Computed values

Ga3Al2Bi3Sb2 (C2), +0.8% biaxial strain in the (001) plane by DFT-PBEsol -> elastic strain energy 0.899 meV per atom, mean in-plane stress σ_∥ (positive = tensile) 0.608 GPa
TiNbMo2O6 (R3) by DFT-PBEsol (remark: doubtful) -> lowest Γ-point phonon frequency excluding acoustic modes (imaginary reported as negative) 87.76 cm-1
In3AlP2As2 (P3m1), uniaxial strain ε = -4.5% along [1-100] by DFT (r2SCAN) (remark: without LO-TO splitting) -> highest Γ-point phonon frequency 389 cm-1
TiRh4Zn2Ge (P4/mmm) by PET-OMat-S (machine-learned potential) (remark: without LO-TO splitting) -> highest Γ-point phonon frequency 273 cm-1
SnPb5SiO8 (Imm2) by DFT (r2SCAN) -> heat of formation -1.63 eV per atom
TaTiW4Mo2 (P-4m2) by PET-MAD-S 1.6 (machine-learned potential) -> cell volume per atom 16.1 Å^3/atom
1T-titanium(IV) selenide by rVV10 -> lowest Γ-point phonon frequency excluding acoustic modes (imaginary reported as negative) 132.1 cm-1
Hf3Ge3N8 (R-3m), +1.5% biaxial strain parallel to (11-20) by DFT (r2SCAN) -> cell volume per atom 11.9 Å^3/atom
SrMn2Bi2 (P-3m1), at the lattice parameters of CaMn2Bi2 by DFT (LDA) -> magnetization M 1.76 μB/atom
Sr4SeS5 (Cm) by r2SCAN+D3(BJ)-ATM -> static dielectric constant ε_0 17.7
CsGeSbBr6 (P312) by MACE-MPA-0 (machine-learned potential) -> heat of formation -1.06 eV per atom
BaMgAu2Al2 (P-3m1) by DFT (LDA) (remark: doubtful: it includes the strain energy of another functional's geometry) -> heat of formation -0.62 eV per atom
SnGe (P63mc) by DFT-PBEsol -> ΔH_mix from the P63/mmc end members Ge and Sn 29.38 meV per atom
BaSrLa2Se6 (Cm) by DFT-PBEsol -> polycrystalline shear modulus in the Voigt-Reuss-Hill approximation 10.63 GPa, VRH Young's modulus 28.64 GPa, Voigt-Reuss-Hill Poisson ratio ν_VRH 0.347, polycrystalline longitudinal sound velocity 3.135 km s⁻¹, aggregate shear-wave velocity V_S 1.516 km s⁻¹
RbKO (R-3m) by DFT-PBEsol -> elastic modulus C33 30.80 GPa, elastic modulus C44 20.41 GPa, Voigt-Reuss-Hill Poisson ratio ν_VRH 0.324, polycrystalline longitudinal sound velocity 3.582 km s⁻¹, aggregate shear-wave velocity V_S 1.827 km s⁻¹, Θ_D (elastic) 214.2 K
MoGaB4 (Immm) by PET-OMat-S (machine-learned potential) -> polycrystalline shear modulus in the Voigt-Reuss-Hill approximation 133.3 GPa, VRH Young's modulus 334.1 GPa, Voigt-Reuss-Hill Poisson ratio ν_VRH 0.253, polycrystalline longitudinal sound velocity 7.941 km s⁻¹, aggregate shear-wave velocity V_S 4.564 km s⁻¹, Θ_D (elastic) 724.5 K
Zn3NF3 (Pm-3m) by r2SCAN+D3(BJ) -> heat of formation -1.68 eV per atom
Ni2Al (I4/mcm), at 8 GPa by hybrid DFT (HSE06) -> lowest Γ-point phonon frequency excluding acoustic modes (imaginary reported as negative) -47.57 cm-1
WSe3 (Im-3), -2% biaxial strain in the (001) plane by HISS -> theoretical VBM–CBM gap 0.00 eV
TaNbWMo (I4/mmm), -1.5% equibiaxial strain in (001), other strain components zero by DFT-PBEsol (remark: without LO-TO splitting) -> highest Γ-point phonon frequency 262 cm-1
BaAgGe3 (Fmm2) by DFT (r2SCAN) -> cell volume per atom 23.0 Å^3/atom
W2NbCN2 (Imm2) by hybrid DFT (HSE06) -> density of states within about 0.4 eV of the Fermi energy 0.241 states/eV per atom
InMnVH6 (P312) by hybrid DFT (HSE06) (remark: doubtful) -> largest local magnetic moment (spin contribution) 2.254 μ_B
AgAuNi10 (C2/m) by PET-OMat-S (machine-learned potential) -> heat of formation 0.11 eV per atom
CuHg2GaTe4 (Cm) by DFT (r2SCAN) -> lowest Γ-point phonon frequency excluding acoustic modes (imaginary reported as negative) 19.07 cm-1
zinc monoxide, -0.8% biaxial strain parallel to (10-10) by PET-MAD-S 1.6 (machine-learned potential) -> elastic strain energy 0.796 meV per atom, mean in-plane stress σ_∥ (positive = tensile) -1.394 GPa
TiSeTe (P3m1) by PBEsol+SOC -> density of states within about 0.2 eV of the Fermi energy 0.444 states/eV per atom
SrInClBr2 (P21/m), +1.2% biaxial strain parallel to (001) by DFT-PBEsol -> elastic strain energy 0.692 meV per atom, mean in-plane stress σ_∥ (positive = tensile) 0.281 GPa
TaMnIrAl (F-43m), +1.5% uniaxial strain along [111], other dimensions held by MACE-MPA-0 (machine-learned potential) -> elastic strain energy 3.765 meV per atom, uniaxial tensile stress (negative in compression) 5.495 GPa
HfZr2O6 (P-31m) by AM05+U -> hole effective mass (harmonic mean over directions) 1.079 mₑ
TlIrS2 (R-3m) by DFT (r2SCAN) -> cell volume per atom 20.6 Å^3/atom
LaZrPd2Sb2 (P-3m1) by DFT-PBEsol -> elastic modulus C33 120.3 GPa, elastic modulus C44 39.86 GPa, Voigt-Reuss-Hill Poisson ratio ν_VRH 0.329, polycrystalline longitudinal sound velocity 4.245 km s⁻¹, aggregate shear-wave velocity V_S 2.141 km s⁻¹, Θ_D (elastic) 255.6 K